Calculated properties

Formula  Space group  System  Method  Remark  Result
RuCu3Al4  Cmmm  -  MACE-MPA-0 (machine-learned potential)  -  formation enthalpy -0.38 eV atom⁻¹
Cd₃Zn₅Te₈  R3m, rhombohedral  -  PBEsol+D3  -  calculated VBM–CBM gap 0.77 eV
CrTe₂  Pnnm, orthorhombic  +1% biaxial strain in the (001) plane  PBEsol+DMFT  not the ground state  max. long-lived d moment (PM state) 2.659 μB; maximum equal-time d-shell moment 3.066 μB
ZrTi₃Se₁₂  Cm, monoclinic  -  HSE06+D3  -  calculated direct band gap 0.900 eV